DFT results

With r²SCAN molecular dynamics, we obtain for the N PKA in BN (hexagonal BN structure, atom with 3 B neighbours, 192 atoms at 0 K, lattice from r2SCAN+rVV10, recoil direction [0.76 -1 0.24 -0.22] (24° from a bond), passing 0.6 Å from the B atom 1.3 Å along the path, one run with a 32.6 eV recoil) a kinetic energy of the struck atom (at 26.29 fs) of 3.86 eV, a kinetic energy of the struck atom (at 38.71 fs) of 2.40 eV, a kinetic energy of the struck atom (at 57.81 fs) of 0.17 eV, a kinetic energy of the struck atom (at 88.84 fs) of 0.48 eV, a kinetic energy of the struck atom (at 131.97 fs) of 0.30 eV and a kinetic energy of the struck atom (at 196.59 fs) of 0.04 eV.
Calculations on the N PKA in Si2N2O (sinoite phase, lattice parameters c < b < a, knock-on atom bound to 3 Si, supercell of 200 atoms at 0 K, launched with 17.2 eV in the [-0.17 1 -0.64] direction, 54° from head-on toward a bonded neighbour, Si atom 1.0 Å ahead and 1.4 Å off the launch line, single run) with r²SCAN molecular dynamics yield a kinetic energy of the struck atom (at 27.66 fs) of 1.59 eV, a kinetic energy of the struck atom (at 39.22 fs) of 0.76 eV, a kinetic energy of the struck atom (at 58.4 fs) of 0.25 eV, a kinetic energy of the struck atom (at 86.47 fs) of 0.40 eV, a kinetic energy of the struck atom (at 132.08 fs) of 0.03 eV and a kinetic energy of the struck atom (at 195.24 fs) of 0.14 eV.